Calculated properties

When CdI2-type NiO2 ([1-100] axis strained uniaxially by -0.75%) is calculated with optPBE-vdW, the strain energy is 0.581 meV per atom and the longitudinal stress in uniaxial tension (+) or compression (−) is -2.222 GPa.
When AlCdCuS3 (Cm) ((001) in-plane biaxial strain of -2%) is calculated with PBEsol, the strain energy is 5.027 meV per atom and the mean biaxial stress (tension positive) is -2.011 GPa.